Calculated properties

compound  space group  case  theory  calculated energy gap [eV]
triclinic Sc₄CSeS₂  P1̄, no. 2  under biaxial strain of +2.4% in the (001) plane  hybrid DFT (HSE06)  0.00
BaMgNH  P63mc  -  hybrid DFT (HSE06)  2.83